First-principles data

At the one-shot HSE06 on r2SCAN+rVV10 orbitals and geometries level, a free-standing (001) film of 6 cation layers cut from antipolar orthorhombic (Pbca) Hf0.5Zr0.5O2 (indexed on a 10.0 × 5.2 × 5.1 Å cell, Hf and Zr in alternate planes, bare, doped with 1 Ge for Hf per 53 Å² cell, dopants in the second cation layer) (remark: not checked against measurements) shows a solution energy (rutile GeO2 consumed, monoclinic HfO2 formed) of 0.203 eV per Ge.